Within DFT-r2SCAN, the (001) face of Ca1 O4 Y2 (space group #62) (remark: on (001), next to Ca and O) is found to have a barrier to splitting gaseous H2 in r2SCAN of 0.32 eV, a barrier to splitting adsorbed H2 in r2SCAN of 0.45 eV, a transition-state energy for splitting H2 in r2SCAN of 0.32 eV and an energy of H2's fragments side by side in r2SCAN of 0.06 eV.